First-principles data

## Sn2Mg [P-62m], on the lattice of MgIn2
DFT-HSE06 results
calculated bandgap: 0.00 eV